TiAgZnIn [P4mm] by r²SCAN -> plasma energy 3.77 eV, root-mean-square Fermi velocity 5.63 ×10⁵ m/s, ρ_0λ product 20.1 ×10⁻¹⁶ Ω m², ω_p,min 3.02 eV, largest principal value of ω_p 4.10 eV, electrical resistivity times electron mean free path (ρ·λ) for transport along the best axis 16.8 ×10⁻¹⁶ Ω m²
CsInVBr6 [P312] by r²SCAN+U+rVV10 -> ab-plane hole mass 13 m0
YMg2Ga9 [P4/mmm] by r²SCAN -> formation energy per atom -0.2 eV per atom
Ce3NdSm4N8 [R-3m] by r²SCAN -> formation energy per atom -1.7 eV per atom
FeTaMoO6 [P42nm] by r²SCAN+U -> calculated E_g 0.9 eV
AgCdGaF6 [P-31c] by r²SCAN + SOC -> valence-band spin splitting 0.00 meV, valence-band spin-splitting constant 0.00 eV Å, conduction-band spin splitting 0.00 meV, CB spin-splitting coefficient α 0.00 eV Å
Sr7Mn7O20 [P2/m] by HSE -> calculated E_g 1.8 eV
Zr3ON [R-3] by r²SCAN -> ⟨ε_2^inter⟩ (800–2500 nm) 26
BaAg2Se2 [C2/c] by HSE -> calculated min. direct gap 2.01 eV, calculated band gap including spin-orbit coupling 1.93 eV
HfIr2Cu [P4/mmm] by r²SCAN -> plasma energy 4.49 eV, root-mean-square Fermi velocity 3.51 ×10⁵ m/s, ρ_0λ product 10.7 ×10⁻¹⁶ Ω m², ω_p,min 3.30 eV, largest principal value of ω_p 4.99 eV, electrical resistivity times electron mean free path (ρ·λ) for transport along the best axis 8.70 ×10⁻¹⁶ Ω m²
1T''-VTe2 by r²SCAN+rVV10 -> net spin moment μ_S from a spin-orbit calculation 1.49 μB per formula unit
KTlO [C2/m] by r²SCAN -> density-of-states mass m_d* for holes 2.9 m0, valence band effective density of states N_v at 300 K 1.2e+20 per cm³, splitting of the top two valence bands 0.89 eV
Pt2TaGa [P4/mmm] by r²SCAN -> volume-normalized absorption cross section of a small nanosphere in water (400–700 nm) 17 μm²/μm³, volume-normalized absorption cross section of a small nanosphere in water (700–1350 nm) 5.1 μm²/μm³
Hf5MoRu4 [P4/mmm] by r²SCAN -> lightness (L*) 77, CIELAB a* 2, CIELAB b* 4, C* (CIELAB color) 5
Ni7GaB2 [I4/mmm] by r²SCAN -> saturation magnetisation μ_0M_s 0.044 T, spin polarisation P(E_F) -21 %
Na3LiMo2O8·6H2O [R3c] by r²SCAN -> number of electrons in occupied 4d states per Mo atom 3.4, Mo 4d-band center vs. VBM (occupied states) -2.91 eV, number of electrons in occupied 2p states per O atom 4.9, O 2p-band center vs. VBM (occupied states) -1.85 eV, number of electrons in occupied 1s states per H atom 0.4, H 1s-band center vs. VBM (occupied states) -5.95 eV